First-principles data

## bare β-Si3N4(10-10), C atom (in CH3Ga; bonded to 3 H and Ga) of reacted GaMe3 (split into CH3Ga (on N) and 2 × CH3 (on Si)), coverage 0.76 per nm²
PBEsol ΔSCF on r2SCAN+rVV10 geometries results
remark: its lab check passed, but had no case like this; other products may be lower
C 1s binding energy (referenced to the vacuum level of the adsorbate-free surface, calibrated to one measured line): 290.64 eV

## α-quartz SiO2(0001) with 9.7 geminal silanols per nm², C atom (in a molecule with no bond to the surface; bonded to H, O and 2 C) of intact adsorbed iPrOH, coverage 0.70 per nm²
HSE06 ΔSCF on r2SCAN+rVV10 geometries results
remark: its lab check passed, but had no case like this
C 1s binding energy (referenced to the vacuum level of the adsorbate-free surface, calibrated to one measured line): 292.11 eV

## HfO2(-111) (monoclinic, hydroxylated, 2.3 terminal OH nm⁻² + 2.3 bridging OH nm⁻²), C atom (in C6H15O3Ti; bonded to H, O and 2 C; one of 2 alike) of the adsorbed product of the step O-Ti(OiPr)3* + H2O → O-Ti(OH)(OiPr)2* + iPrOH (earlier: Ti(OiPr)4 binds at O-H and loses OiPr as iPrOH), adsorbed at an areal density of 0.76/nm²
HSE06 ΔSCF on r2SCAN+rVV10 geometries results
remark: its lab check passed, but had no case like this; the product may have lower forms
C 1s binding energy (referenced to the vacuum level of the adsorbate-free surface, calibrated to one measured line): 291.39 eV

## amorphous Al2O3 with 7.2 OH per nm², C atom (in C16H41HfN4; bonded to 2 H, N and C; C-N 1.46 Å, C-C 1.53 Å; one of 7 alike) of reacted Hf(NEt2)4 (turned into C16H41HfN4 (with H from the slab, on O)), coverage 0.45 per nm²
HSE06 ΔSCF on r2SCAN+rVV10 geometries results
remark: its lab check passed, but had no case like this; one small patch, and a learned potential made the glass; the surface is metastable, as it has a lower form; other products may be lower
C 1s binding energy (referenced to the vacuum level of the adsorbate-free surface, calibrated to one measured line): 290.40 eV